DFT results

HSE06 on r2SCAN geometries predicts that Si₃Ge in the P-4m2 structure with 6.25% substitution of Ge by Zn (7.5×10²⁰ cm⁻³) (ordered alloy, periodic array of neutral dopants, at the undoped r2SCAN lattice, no spin-orbit coupling) (remark: this method missed its lab check) has a calculated band gap change of the undoped host at the same hole concentration in a jellium background of -0.019 eV, an optical effective mass of the undoped host with the same number of holes in a jellium background of 0.371 m₀ and an unscreened ħω_p (undoped host, same hole concentration in jellium) of 2.37 eV. r2SCAN+rVV10 gives Mg diffusion in bulk Cu (remark: the same calculation in r2SCAN missed its lab check) a Mg_Cu–V_Cu pair migration barrier of 0.80 eV. HSE06 on r2SCAN geometries predicts that a Zn atom (bonded to 4 O at 1.93 to 2.28 Å) in amorphous In-Zn oxide (In:Zn = 1:5) (defect-free, quenched sample 4) (remark: such values missed their lab check; a learned potential made the glass) has a ⁶⁷Zn quadrupole coupling C_Q (eQV_zz/h) of 25.7 MHz. HSE06 gives an Al interstitial in AlN (net spin 1 μB at charge 0 and 0 μB at charge -1, in a metastable form at charge -1) a (0/-) charge transition level above the VBM of 5.26 eV and a (0/-) charge transition level below the CBM of 0.34 eV. r2SCAN+rVV10 predicts that Hf₀.₅Zr₀.₅O₂:Ag (Pca2₁, 6.25% cation-site substitution, 4.69% of O sites vacant for charge balance) (stress-free, one quasi-random Hf15Zr15Ag2O61 cell, lowest unconstrained path found for polarization reversal in 32 formula units) has a volume per cation at the transition state of 33.78 Å3 and a calculated energy band gap (at the transition state) of 2.9 eV. rev-vdW-DF2 on r2SCAN+rVV10 geometries gives one Au atom on free-standing monolayer 1H-MoSe2 with two neighbouring empty Se columns (remark: not checked against measurements; leaving the opening costs more) a cross-layer diffusion barrier starting at the landing site of 0.84 eV. r2SCAN-D4//ωB97X-D3(BJ) predicts that gaseous MgH(NEt2) (name: (diethylamido)hydridomagnesium) (remark: not checked against measurements) has a vertical ionization energy of 7.20 eV and an adiabatic IE of 6.94 eV. r2SCAN+rVV10//rev-vdW-DF2 predicts that the elementary step CH₂NH₂* + * → CH₂NH* + H* on Ni₂Al₃(101̄1) with Al termination (remark: the same calculation in rev-vdW-DF2 missed its lab check) has an activation barrier relative to the adsorbed reactant of 1.20 eV.